Computed values

Task: estimate the LAK on r²SCAN geometries result for a Ga atom (bonded to 5 O; 3.97 Å from the defect) at an O vacancy (charge +2; the missing O was bonded to 3 Ga; nearest metals Ga at 1.9 Å, Ga at 2.6 Å, Ga at 2.8 Å, Ga at 3.0 Å and Ga at 3.0 Å) in amorphous Ga-Zn oxide (Ga:Zn = 5:1) (remark: such values missed their lab check; a learned potential made the glass; includes a lasting rearrangement of the glass).
Answer: nuclear quadrupole coupling constant C_Q of ⁷¹Ga -16.0 MHz

Task: estimate the LAK on r²SCAN geometries result for a Ga atom (bonded to 5 O; 2.89 Å from the defect) at interstitial H (charge +1; as a hydroxyl; nearest metals Zn at 2.4 Å, Ga at 2.6 Å, In at 2.7 Å, Ga at 2.9 Å and Ga at 3.3 Å) in amorphous In-Ga-Zn oxide (In:Ga:Zn = 1:4:1) (remark: such values missed their lab check; a learned potential made the glass).
Answer: nuclear quadrupole coupling constant C_Q of ⁷¹Ga 16.5 MHz